Simulation summary

Crystal, Symmetry, Method, Atomic volume [Å³ per atom]
Co3Ge4Si3, Im-3m, r2SCAN meta-GGA, 13.6
CmMnCo2Sn2, P-3m1, r2SCAN meta-GGA, 18.9